With PET-OMat-S (machine-learned potential), we obtain for ZnAu2Al [P63/mmc] a compression modulus of 108 GPa.